Q: What does HSE06 hybrid DFT give for CdPbTa2O7 (Imma)?
A: The E_mix (ref. Pb2Ta2O7 and Cd2Ta2O7, both Fd-3m) is -32.74 meV/atom.